First-principles data

trigonal Ge₂Te₃ [P3̄1m] / r2SCAN+rVV10 / r2SCAN BTE mean free path Λ_50 at 50% thermal conductivity accumulation at 300 K: 30.6 nm / four-phonon (4ph) share of scattering among the phonons responsible for heat transport at 300 K from the Peierls–Boltzmann equation in r2SCAN: 6.0 %
hexagonal MoCrSe₂S₂ [P6̄m2] / r2SCAN+rVV10 / r2SCAN BTE mean free path Λ_50 at 50% thermal conductivity accumulation at 300 K: 121.9 nm / four-phonon (4ph) share of scattering among the phonons responsible for heat transport at 300 K from the Peierls–Boltzmann equation in r2SCAN: 3.0 %
calcium metagermanate garnet / DFT (r2SCAN) / r2SCAN BTE mean free path Λ_50 at 50% thermal conductivity accumulation at 300 K: 50.6 nm / four-phonon (4ph) share of scattering among the phonons responsible for heat transport at 300 K from the Peierls–Boltzmann equation in r2SCAN: 4.0 %
tetragonal Ca₂Ge₇O₁₆ [P4̄b2] / DFT (r2SCAN) / r2SCAN BTE mean free path Λ_50 at 50% thermal conductivity accumulation at 300 K: 9.8 nm / four-phonon (4ph) share of scattering among the phonons responsible for heat transport at 300 K from the Peierls–Boltzmann equation in r2SCAN: 14.9 %
ZnGeAs2 [P-42c] / DFT (r2SCAN) / r2SCAN BTE mean free path Λ_50 at 50% thermal conductivity accumulation at 300 K: 230.2 nm / four-phonon (4ph) share of scattering among the phonons responsible for heat transport at 300 K from the Peierls–Boltzmann equation in r2SCAN: 9.1 %
trigonal PtNiS₂Br₂ [P3̄m1] / r2SCAN+rVV10 / r2SCAN BTE mean free path Λ_50 at 50% thermal conductivity accumulation at 300 K: 121.9 nm / four-phonon (4ph) share of scattering among the phonons responsible for heat transport at 300 K from the Peierls–Boltzmann equation in r2SCAN: 6.3 %
Li8ZrW6N12 [C2/m] / DFT (r2SCAN) / r2SCAN BTE mean free path Λ_50 at 50% thermal conductivity accumulation at 300 K: 70.8 nm / four-phonon (4ph) share of scattering among the phonons responsible for heat transport at 300 K from the Peierls–Boltzmann equation in r2SCAN: 3.7 %
orthorhombic Fe₂SrOS₂ [Pmmn] / DFT (r2SCAN) / r2SCAN BTE mean free path Λ_50 at 50% thermal conductivity accumulation at 300 K: 32.7 nm / four-phonon (4ph) share of scattering among the phonons responsible for heat transport at 300 K from the Peierls–Boltzmann equation in r2SCAN: 8.6 %